DFT results

## La2Al3Ge4 [#64]
r2SCAN meta-GGA results
La 5d PDOS at E_F (states/eV/La atom): 0.46
La 4f PDOS at E_F (states/eV/La atom): 0.10
Al 3p PDOS at E_F (states/eV/Al atom): 0.13
Ge 4s PDOS at E_F (states/eV/Ge atom): 0.037
Ge 4p PDOS at E_F (states/eV/Ge atom): 0.16

## La2Pt4AuAl3 [#115]
r2SCAN meta-GGA results
La 5d PDOS at E_F (states/eV/La atom): 0.56
La 4f PDOS at E_F (states/eV/La atom): 0.081
Pt 5d PDOS at E_F (states/eV/Pt atom): 0.20
Au 5d PDOS at E_F (states/eV/Au atom): 0.072
Al 3p PDOS at E_F (states/eV/Al atom): 0.40

## GaRh2Se4 [#227]
r2SCAN meta-GGA results
Ga 4s PDOS at E_F (states/eV/Ga atom): 0.11
Ga 4p PDOS at E_F (states/eV/Ga atom): 0.087
Rh 4d PDOS at E_F (states/eV/Rh atom): 0.30
Se 4p PDOS at E_F (states/eV/Se atom): 0.086

## Ba4LaSe5 [#139]
r2SCAN+rVV10 results
Ba 5d PDOS at E_F (states/eV/Ba atom): 0.25
La 5d PDOS at E_F (states/eV/La atom): 0.96
La 4f PDOS at E_F (states/eV/La atom): 0.20
Se 4p PDOS at E_F (states/eV/Se atom): 0.027

## Cu2Ag3Zn7 [#10]
r2SCAN meta-GGA results
Cu 3d PDOS at E_F (states/eV/Cu atom): 0.055
Ag 4d PDOS at E_F (states/eV/Ag atom): 0.032
Zn 3d PDOS at E_F (states/eV/Zn atom): 0.004

## La2Pt3GaSn4 [P-4m2]
r2SCAN meta-GGA results
Sn 5p PDOS at E_F (states/eV/Sn atom): 0.26

## KCu2Cl4 [Fddd]
r2SCAN+U+rVV10 results
Cu 3d PDOS at E_F (states/eV/Cu atom): 1.50
Cl 3p PDOS at E_F (states/eV/Cl atom): 0.53

## Y3Mg3RhCu2 [#189]
r2SCAN meta-GGA results
Y 4d PDOS at E_F (states/eV/Y atom): 1.55
Rh 4d PDOS at E_F (states/eV/Rh atom): 0.45
Cu 3d PDOS at E_F (states/eV/Cu atom): 0.092

## Y2Au4ZnGa3 [#115]
r2SCAN meta-GGA results
Y 4d PDOS at E_F (states/eV/Y atom): 0.91
Au 5d PDOS at E_F (states/eV/Au atom): 0.11
Zn 3d PDOS at E_F (states/eV/Zn atom): 0.011
Ga 4s PDOS at E_F (states/eV/Ga atom): 0.043
Ga 4p PDOS at E_F (states/eV/Ga atom): 0.47

## Sn7Te10 [#166]
r2SCAN+rVV10 results
Sn 5s PDOS at E_F (states/eV/Sn atom): 0.28
Sn 5p PDOS at E_F (states/eV/Sn atom): 0.11
Te 5s PDOS at E_F (states/eV/Te atom): 0.011
Te 5p PDOS at E_F (states/eV/Te atom): 0.51

## Ca3Ir2Zn3 [#62]
r2SCAN meta-GGA results
Ca 3d PDOS at E_F (states/eV/Ca atom): 0.31
Ir 5d PDOS at E_F (states/eV/Ir atom): 0.39
Zn 3d PDOS at E_F (states/eV/Zn atom): 0.011

## YNiAl4 [#51]
r2SCAN meta-GGA results
Y 4d PDOS at E_F (states/eV/Y atom): 0.99
Ni 3d PDOS at E_F (states/eV/Ni atom): 0.44
Al 3p PDOS at E_F (states/eV/Al atom): 0.22